DFT results

DFT-PBEsol predicts that the Rh vacancy on fcc Rh(111) (ideal cut) (remark: not checked against measurements) has an E_f (relative to bulk) of 1.40 eV. RPBE//rev-vdW-DF2 predicts that the cyclo-CH(SiI₂)CHCHCHCH adsorption structure on CoSi(100) with Co/Si surface termination (remark: the same calculation in rev-vdW-DF2 missed its lab check; a bond is so stretched that an adsorbate may be little more than its pieces) has a formation energy with HI(g), SiH₄(g), CH₄(g) and H₂(g) as reference species of 4.09 eV. DFT-HSE06 gives an O vacancy near the interface of monoclinic HfO₂ with its (001) face on amorphous SiO₂ (5.9 Å into the monoclinic HfO2 from interface 2, at a site bonded to 3 Hf, Fermi level at the VBM of monoclinic HfO2, against O2 molecules) (remark: one site in one model; not checked against measurements) a formation energy of the defect with charge q = +2 of -1.49 eV, a formation energy of the defect with charge q = +1 of 2.30 eV, a formation energy of the defect with charge q = 0 of 6.48 eV, a formation energy of the defect with charge q = -1 of 11.88 eV and a formation energy of the defect with charge q = -2 of 17.44 eV. rev-vdW-DF2 predicts that MoCl adsorbed on the Mo(321) surface (remark: this method missed its lab check; some starts fell apart, so it may be short-lived) has a formation energy relative to Mo(s), HCl(g) and H₂(g) of -1.83 eV. RPBE//rev-vdW-DF2 gives CH₃C adsorbed on the Co(0001) surface (remark: the same calculation in rev-vdW-DF2 missed its lab check) a ΔE_form (ref. CH₄(g) and H₂(g)) of 2.09 eV. DD-PBE0 predicts that a single O₂ molecule in an interstitial position in amorphous InGaZnO₄ cooled from the melt at 3 K/ps (at a site beside a void where it rests at charge 0 as a triplet O2 molecule, with O bonded to Zn at 2.25 Å, and O bonded to In at 2.52 Å, Fermi level at the conduction band minimum, against O2 gas) (remark: a learned potential made the glass; not checked against measurements, and a related check on crystals missed; without dispersion; one site in one model) has a formation energy at charge 0 of 1.34 eV, a formation energy at charge -1 of -0.05 eV and a formation energy at charge -2 of -0.91 eV. DD-PBE0 gives an interstitial N2 molecule in amorphous In-Ga-Zn oxide (In:Ga:Zn = 2:1:2) (at a site beside a void where it rests at charge 0 as an N2 molecule, with N bonded to no metal, and N bonded to no metal, Fermi level at the conduction band minimum, against N2 gas) (remark: a learned potential made the glass; not checked against measurements; without dispersion; one site in one model) a formation energy at charge 0 of 0.44 eV. r2SCAN+rVV10//rev-vdW-DF2 gives H(ads) on Ru(0001) with an existing CH coverage of 9.8 nm⁻² (1.02 nm² cell) (remark: the same calculation in rev-vdW-DF2 missed its lab check on clean surfaces) a reaction energy of formation from gaseous H₂ of -0.59 eV and an adsorption energy difference from the bare surface (positive if weaker) of 0.14 eV. HSE06 (relaxed in HSE06) gives one extra H2O molecule (intact or dissociated into two OH groups) in amorphous In-Ga-Zn-O (In:Ga:Zn = 1:3:2) (at a site beside a void where it rests at charge 0 as two hydroxyls, with O bonded to Ga at 1.94 Å, In at 2.32 Å, and O bonded to Ga at 1.89 Å, In at 2.17 Å, Fermi level at the conduction band minimum, against water vapour) (remark: a learned potential made the glass; not checked against measurements, and a related check on crystals missed; without dispersion; one site in one model) a formation energy at charge 0 of -0.43 eV. r2SCAN+rVV10//rev-vdW-DF2 gives Ti(CH₃)F₃ adsorbed on the Al-terminated Al₃Ti(110) surface (remark: the same calculation in rev-vdW-DF2 missed its lab check) a formation energy relative to Ti(s), CH₄(g), HF(g) and H₂(g) of -6.29 eV. RPBE//rev-vdW-DF2 predicts that Ir(CH₂CHCH₂)₂(CH₂CCH₂) adsorbed on the Ir(111) surface (remark: the same calculation in rev-vdW-DF2 missed its lab check) has a formation energy relative to Ir(s), CH₄(g) and H₂(g) of 10.57 eV. HSE06 (relaxed in HSE06) predicts that one extra H2O molecule (intact or dissociated into two OH groups) in amorphous In-Ga-Zn-O (In:Ga:Zn = 5:1:6) (at a site beside a void where it rests at charge 0 as two hydroxyls, with O bonded to Zn at 2.01 Å, Zn at 2.18 Å, In at 2.21 Å, and O bonded to Ga at 2.04 Å, In at 2.35 Å, Zn at 2.38 Å, Fermi level at the conduction band minimum, against water vapour) (remark: a learned potential made the glass; not checked against measurements, and a related check on crystals missed; without dispersion; one site in one model; includes a lasting rearrangement of the glass) has a formation energy at charge 0 of -0.71 eV. optB88-vdW//rev-vdW-DF2 gives Ru(CH3C(O)CC(CH3)O)(acac) adsorbed on Al-terminated RuAl(100) (acac: acetylacetonate) (remark: the same calculation in rev-vdW-DF2 missed its lab check) a formation energy relative to Ru(s), CH₄(g), H₂O(g) and H₂(g) of 5.87 eV. optB88-vdW//rev-vdW-DF2 predicts that AlClI3 adsorbed on Al-terminated Al3Ta(110) (remark: the same calculation in rev-vdW-DF2 missed its lab check; a bond is so stretched that an adsorbate may be little more than its pieces) has a formation energy relative to Al(s), HCl(g), HI(g) and H₂(g) of -6.68 eV. DFT-HSE06 predicts that the N_O defect in amorphous Ga₂O₃ (at an O site originally bonded to Ga at 1.86 Å, Ga at 1.90 Å, Ga at 1.92 Å, Fermi level at the conduction band minimum, against ½N2 and ½O2) (remark: a learned potential made the glass; not checked against measurements, and a related check on crystals missed; one site in one model) has a formation energy at charge +1 of 6.23 eV and a formation energy at charge -1 of 3.37 eV. r2SCAN+rVV10//rev-vdW-DF2 predicts that Ni(CH3CH(CH3)NCHCHNC(CH3)CH3)(iPr-dad) adsorbed on Ni(111) (iPr-dad: 1,4-diisopropyl-1,4-diazabutadiene) (remark: the same calculation in rev-vdW-DF2 missed its lab check; its magnetic state may differ from rev-vdW-DF2's) has a formation energy relative to Ni(s), CH₄(g), NH₃(g) and H₂(g) of 14.35 eV.